Computed values

crystal  space group  case  method  remark  result
PtAg3  Pm-3m  Ir-on-Pt substitution, 1 in 8  r2SCAN+rVV10  -  near-Fermi-level density of states (DOS, window half-width ≈ 0.4 eV) 0.388 states/eV per atom
Sn3Ge2Si7  Cm  Al-on-Sn substitution (next to 3 Si and 1 Sn), 11.1% Al  MS-B86bl  -  near-Fermi-level density of states (DOS, window half-width ≈ 0.4 eV) 0.057 states/eV per atom
PtAuBi2  R-3m  -  HSE06  -  near-Fermi-level density of states (DOS, window half-width ≈ 0.4 eV) 0.336 states/eV per atom
Ti2SiAsTe2  -  neutral Te-site vacancy in a sheet, 24-atom cell  vdW-DF-cx  -  near-Fermi-level density of states (DOS, window half-width ≈ 0.4 eV) 0.500 states/eV per atom
Hf3Zr4CN6  P1  neutral Zr-site vacancy (site 2 of 4), 28-atom cell  r2SCAN  -  near-Fermi-level density of states (DOS, window half-width ≈ 0.4 eV) 0.248 states/eV per atom
Mn2ZrCSi  Cmcm  -  rev-vdW-DF2  -  near-Fermi-level density of states (DOS, window half-width ≈ 0.4 eV) 0.713 states/eV per atom; spin polarization around the Fermi energy -4.17 %; maximum spin magnetic moment on a single atom 0.935 μ_B
Zr8Al4CN3  P-3m1  P-on-N substitution (site 2 of 2), 1 in 9  r2SCAN+D3(BJ)-ATM  -  near-Fermi-level density of states (DOS, window half-width ≈ 0.4 eV) 0.357 states/eV per atom
Fe4RhPt  F-43m  neutral Rh-on-Pt antisite, 24-atom cell  mBEEF  -  near-Fermi-level density of states (DOS, window half-width ≈ 0.4 eV) 0.754 states/eV per atom; spin polarization around the Fermi energy -38.47 %; total spin moment per cell 49.54 μ_B; maximum spin magnetic moment on a single atom 2.843 μ_B
Ta3AlC2  P6_3/mmc  Hf-on-Ta substitution (3-fold site), 1 in 24  HSE06  -  near-Fermi-level density of states (DOS, window half-width ≈ 0.4 eV) 0.183 states/eV per atom
Co4Pt3Pd  P4/mmm  Fe-on-Pt substitution (site 2 of 2), 16.7% Fe  TM  -  near-Fermi-level density of states (DOS, window half-width ≈ 0.4 eV) 0.978 states/eV per atom; spin polarization around the Fermi energy -61.60 %; total spin moment per cell 20.35 μ_B; maximum spin magnetic moment on a single atom 2.894 μ_B
Ta2Sn3S2Se8  P3m1  neutral Se-site vacancy (site 3 of 8), 45-atom cell  r2SCAN+D3(BJ)  doubtful: the cells may differ in a second way, such as a distortion that only some of them made, so their differences needn't come from the stated change  near-Fermi-level density of states (DOS, window half-width ≈ 0.4 eV) 0.216 states/eV per atom
MgPtCu4  F-43m  Ag-on-Mg substitution, 1 in 4  PBEsol  -  near-Fermi-level density of states (DOS, window half-width ≈ 0.4 eV) 0.357 states/eV per atom